Calculated properties

compound & symmetry & theory & elastic constant C13 [GPa] & elastic constant C33 [GPa] & elastic constant C44 [GPa] & polycrystalline Poisson's ratio ν (Hill average) & polycrystalline longitudinal sound velocity [km/s] & polycrystalline shear wave velocity [km/s] \\
\hline
Sc2FeAg & P4/mmm & DFT-LDA & 89.17 & 140.5 & 42.53 & 0.334 & 5.123 & 2.560 \\